Simulation summary

crystal; space group; case; functional; conduction band minimum below the vacuum level [eV]; measured
stishovite (SiO2); P42/mnm; (100) surface, 4.2 Å film; PBEsol; 4.2; SiO2 (amorphous): electron affinity 0.9 eV (298 K)